DFT results

DFT (PBEsol) run on La2Pd6Sn [P-3m1], (10-11) facet, 3.9 Å thick finished: WF = 3.19 eV
N12 run on Ba6PdAg5 [Cmmm], (100) surface, 8.4 Å film finished: WF = 2.08 eV
HSE12s run on Pt7Ag5 [P2/m], (100) facet, 17.8 Å thick finished: WF = 5.17 eV
rev-vdW-DF2 run on TaSnSe2 [P6_3/mmc], (11-20) facet, 8.5 Å thick finished: WF = 4.38 eV